First-principles data

* Sb3As5Se12 (Pm, No. 6): r2SCAN+D3(BJ) enthalpy of mixing ΔH_mix from the Pnma end members Sb2Se3 and As2Se3 13.35 meV per atom
* Sb5As3Se12 (Pm, No. 6): DFT (LDA) (remark: doubtful: it includes the strain energy of another functional's geometry) enthalpy of mixing ΔH_mix from the Pnma end members Sb2Se3 and As2Se3 12.84 meV per atom